We ran DFT (r2SCAN) on Sc3Ni6Al2 in Im-3m, #229 (remark: metallic, and in good metals electrons carry most of the heat) and found that its electronic thermal conductivity LσT at 300 K (Wiedemann–Franz) is 14 W/(m K), its bulk/shear modulus ratio is 1.77, its v_l is 6.16 km/s, its speed of sound (transverse waves) is 3.50 km/s, its average sound velocity is 3.89 km/s, its Debye temperature is 478 K and its minimum lattice thermal conductivity is 1.2 W/(m K).